{"formula": "SrEuAsI (112̄0)", "sg": "R3m, No. 160", "case": "d_slab = 4.5 Å", "xc": "GGA-PBEsol", "mean distance to the nearest neighbour [Å]": 2.941, "distance between the film's outermost nuclei [Å]": 2.688, "shortest distance between two atoms [Å]": 2.830}
{"formula": "B2 muriate of potash (110)", "case": "d_slab = 10.6 Å", "xc": "r²SCAN", "mean distance to the nearest neighbour [Å]": 3.233, "distance between the film's outermost nuclei [Å]": 8.016, "shortest distance between two atoms [Å]": 3.214}
{"formula": "vacancy-ordered double perovskite cesium hexachlorotungstate(IV)", "case": "(110) surface, d_slab = 3.6 Å", "xc": "vdW-DF-C09", "remark": "doubtful", "work function [eV]": 3.77}
{"formula": "ZrHf₄Se₉Te", "sg": "P3m1, No. 156", "xc": "PBE+D3(BJ)", "lattice constant a [Å]": 3.730, "lattice constant c [Å]": 30.67}
{"formula": "Co₃Ti₃GeSi₂", "sg": "P6̄2m, No. 189", "case": "point defect As_Si, 16.7% As doping", "xc": "GGA-PBE", "density of states within about 0.4 eV of the Fermi level [states/eV per atom]": 0.716}
{"formula": "ordered TaS₀.₅Se₁.₅", "sg": "Pm, No. 6", "xc": "rev-vdW-DF2", "density of states within about 0.2 eV of the Fermi level [states/eV per atom]": 0.704}
{"formula": "NaYAgIn intermetallic", "case": "slab cut parallel to the (110) plane, about 8 Å thick, with thallium in place of the outermost indium", "xc": "DFT-LDA", "density of states within about 0.2 eV of the Fermi level [states/eV per atom]": 0.827}
{"formula": "indium gallium aluminum phosphide (InGa₃Al₂P₆)", "sg": "P3m1, No. 156", "xc": "GGA-PBE", "bulk modulus [GPa]": 75}
{"formula": "SiGe₄C", "sg": "Cm, No. 8", "xc": "PET-OMat-S (machine-learned potential)", "bulk modulus [GPa]": 62}
{"formula": "HfVPt5NiSi8", "sg": "Pm", "xc": "r²SCAN", "volume [Å³ per atom]": 15.0}
{"formula": "vanadium tin selenide (VSnSe₄)", "sg": "P2/m, No. 10", "case": "two-dimensional (2D) nanosheet, 1L", "xc": "DFT-LDA", "density of states within about 0.2 eV of the Fermi level [states/eV per atom]": 0.496, "spin polarisation near the Fermi level [%]": 51.88, "largest spin moment on one atom [μB]": 1.078}
{"formula": "SbPO₄ (antimony(III) phosphate)", "sg": "P2₁/m, No. 11", "case": "two-dimensional (2D) nanosheet, thickness of 2 layers", "xc": "PBE+D4", "cleavage energy [J/m²]": 0.78}